Simulation summary

(101) face of α-cristobalite (SiO2) bearing 4.9 single silanols (≡Si–OH) per square nanometre, reaction O-H* + GeCl4 + H2O → O-GeCl3* + HCl + H2O (first ligand exchange), computational cell spanning 1.63 nm^2
functional: HSE06-D3(BJ)//r2SCAN+rVV10
remark: not checked against measurements
E_coads of both molecules prior to reaction, negative for binding: -1.29 eV
E_rxn (non-interacting reactants to non-interacting products): -0.01 eV
reaction energy at the best site found, after byproduct desorption and relative to the separated reactants: -0.10 eV
E(adsorbed products before desorption) − E(separated reactants): -0.70 eV
desorption energy of both gaseous products: 0.69 eV